First-principles data

| crystal | space group | system | theory | result | measured |
|---|---|---|---|---|---|
| trigonal BaCu₂GeSe₄ | P3₁21, #152 | - | AMSET without the carriers' screening of phonons (r2SCAN's bands fitted to HSE06's, with spin-orbit coupling) | Fröhlich scattering fraction for holes in the impurity-free crystal at 900 K 99 %; best-to-worst-axis S²σ ratio at 900 K from AMSET, at the hole concentration that maximises the best-axis S²σ 2.8; p-type PF_max (AMSET, best axis, 900 K) 7.8 μW/(cm K²); AMSET electrical conductivity at 900 K for a hole concentration of 10¹⁹ cm⁻³ 10 S/cm; hole mobility at p = 10¹⁹ cm⁻³ and 900 K (AMSET) 6 cm²/Vs | - |
| SrGa2As2 | P21/c | - | r2SCAN+rVV10 | bulk modulus B0 47 GPa | - |
| tetragonal ScSnO | P4/nmm, #129 | - | DFT (PBEsol) | formation energy -2.13 eV/atom | - |
| cubic Y₃ZrO | Pm3̄m, #221 | - | r2SCAN meta-GGA | volume per atom 23.3 Å^3/atom | - |
| BaCuSiTe3 | Pc | - | DD-r2SCANH with spin-orbit coupling | calculated band gap 2.30 eV | BaCuSiTe3 (monoclinic): band gap = 1.65 eV |
| Fe5Al4Si | C2/m | wavelength: 633, thickness: 10 | r2SCAN meta-GGA | color coordinate b* 7; chroma C* 7; flat-surface solar absorptance 47 %; visible light transmittance of a film 10 nm thick 32 %; bandwidth of hyperbolic dispersion 0.00 eV; polarised reflectance contrast ΔR at 633 nm 1 points | - |
| Y3HgTe2 | Immm | - | r2SCAN+rVV10 | mass density 6.98 g/cm3; energy above the lowest-energy combination of other phases 9 meV/atom; E_coh 4.39 eV/atom; D(EF) 0.38 per eV per atom | - |
| orthorhombic K₂PtO₂ | Immm, #71 | - | r2SCAN's bands fitted to HSE06's (with spin-orbit coupling) | energy gap Eg of the band structure used, at the HSE06+SOC level 2.76 eV | - |
| rhombohedral Sr₆YAl(BO₃)₆ | R3̄, #148 | (022̄1) slab | r2SCAN meta-GGA | specific surface energy 1.03 J/m² | - |
| triclinic SrV₂(P₂O₇)₂ | P1̄, #2 | - | r2SCAN+U | formation energy -2.71 eV/atom | - |
| gamma-nickel orthosilicate | - | - | r2SCAN+U | r2SCAN+U BTE phonon MFP at 50% thermal conductivity accumulation at 300 K 124.0 nm; four-phonon contribution to the total scattering rate of heat-carrying phonons at 300 K (BTE, r2SCAN+U) 3.0 %; relative increase in r²SCAN+U κph at T = 300 K with isotope scattering switched off 2.7 % | - |
| rhombohedral Zr₃TaFe₈ | R3m, #160 | (101̄1) slab | r2SCAN meta-GGA | specific surface energy 2.44 J/m² | - |
| orthorhombic Nb₃WTe₂S₆ | Imm2, #44 | - | r2SCAN meta-GGA | bandwidth of hyperbolic dispersion 0.07 eV; chroma C* 4; lightness L* 66; a* 2; color coordinate b* -4; lowest of the three principal plasma energies 0.68 eV | - |
| HfPtAl | P-62m | - | the Boltzmann equation for a metal (r2SCAN, scaled by Ziman's formula, with PBEsol's spin-orbit correction) | phonon-limited resistivity at 77 K from the Ziman formula (r2SCAN, including any spin-orbit correction) 12.63 μΩ cm | - |
| rhombohedral Cs₂Zr(BO₃)₂ | R3̄m, #166 | - | r2SCAN meta-GGA | highest directional κL at 300 K (r2SCAN+vdW) 3.1 W/(m·K) | - |
| monoclinic Ba₂Cu(AsO₄)₂ | C2/m, #12 | - | r2SCAN, with HSE06's ε∞ | low-frequency dielectric constant 7.0 | - |